First-principles data

amorphous-phase Ga2O3, Ga atom (bonded to 6 O at 1.84 to 2.18 Å), defect-free, melt-quenched sample 7 by r²SCAN with semicore states (remark: such values missed their lab check; a learned potential made the glass) -> quadrupole coupling C_Q of ⁷¹Ga -23.8 MHz